First-principles data

Ti5Cu8Ga3 (P4/mmm) | r2SCAN meta-GGA (remark: the magnetic order is undecided) | net magnetic moment 0.0 μB/atom
MnTeO₄ (I4₁md, tetragonal) | r2SCAN+U | lead of the best altermagnetic order over the best other -62.4 meV per magnetic atom
CsRb₂TlAt₄ (Pmm2, orthorhombic) | r2SCAN+rVV10 | net magnetic moment 0.0 μB/atom
LiGe₂P₃ (Cmc2₁, orthorhombic) | HSE06 hybrid DFT | calculated band gap 1.7 eV
Sr2CdO3 (P-3m1) | r2SCAN+rVV10 | shear modulus 49 GPa | Young's modulus 128 GPa
NaVSO₃F₄ (P2₁/m, monoclinic), element: Na | PBEsol+U+V (each end's U and V by linear response) | mean voltage for removing all the Na, by PBEsol+U+V 4.15 V
NaAgCuAuS₂ (I-4m2, tetragonal) | r2SCAN meta-GGA | density 6.41 g/cm³ | energy above competing phases 84 meV/atom | cohesive energy 3.29 eV/atom
LaO(O2) (Cmcm), (041) surface | r2SCAN meta-GGA | surface energy 0.7 J/m2
thallium ruthenium oxide (TlRuO₄) (P2/c, monoclinic) | HSE06 hybrid DFT | net magnetic moment 0.0 μB/atom
Mg₂CrO₃(OH)₂ (Pbcm, orthorhombic) | r2SCAN+rVV10 | density 3.33 g/cm³ | cohesive energy 4.72 eV/atom
lithium palladium hydride (LiPdH₃) (Pm-3m, cubic) | r2SCAN meta-GGA | calculated band gap 0.0 eV
NbVMn₄ intermetallic (F-43m, cubic) | DFT (PBEsol) | bulk modulus 269 GPa